BiAs3Se3Te3, 2D sheet by rSCAN (remark: doubtful) → valence band maximum below the vacuum level 5.38 eV
WS2, 2D sheet by PBE+D3(BJ) → valence band maximum below the vacuum level 5.68 eV
ordered GaSe0.75S0.25, 2D sheet, -1% in-plane biaxial strain by HSEsol → valence band maximum below the vacuum level 6.60 eV
ScSbSTe2, 2D sheet by GGA-PBEsol → valence band maximum below the vacuum level 5.01 eV
MoTe2, 2D sheet, +1% in-plane biaxial strain by GGA-PBE → valence band maximum below the vacuum level 4.89 eV
Al2SeS, sheet, -2% biaxial strain in its plane by HSE06@PBE (remark: doubtful) → valence band maximum below the vacuum level 6.57 eV
ordered MoSe0.5Te1.5, 2D sheet by HSE (remark: doubtful) → valence band maximum below the vacuum level 5.16 eV
BiSbS3, 2D sheet, +6% in-plane biaxial strain by PBEsol+D3(BJ) (remark: doubtful) → valence band maximum below the vacuum level 6.22 eV
GaSbTe3, 2D sheet, lattice parameters set to InSbTe3 values by AM05 (remark: doubtful) → valence band maximum below the vacuum level 4.80 eV
GeBi2Te4, sheet, +3% biaxial strain in its plane by HSE (remark: doubtful) → valence band maximum below the vacuum level 5.76 eV
VReSe2S2, 2D sheet, +1% in-plane uniaxial strain perpendicular to the shortest lattice vector, other dimensions fixed by GGA-PBE (remark: doubtful) → valence band maximum below the vacuum level 5.34 eV
ordered Sn0.5Ge0.5Bi2Te4, 2D sheet, uniaxial strain εxx = +2%, x ∥ shortest lattice vector by GGA-PBE → valence band maximum below the vacuum level 4.15 eV
FeGaO2I2, 2D sheet by rSCAN (remark: doubtful) → valence band maximum below the vacuum level 5.58 eV
Mo3Se5S, 2D sheet by r²SCAN+rVV10 (remark: doubtful) → valence band maximum below the vacuum level 5.76 eV
ordered In0.5Ga0.5Se, 2D sheet by HSE → valence band maximum below the vacuum level 6.39 eV
WTe2, 2D sheet by PBE0@PBE → valence band maximum below the vacuum level 5.23 eV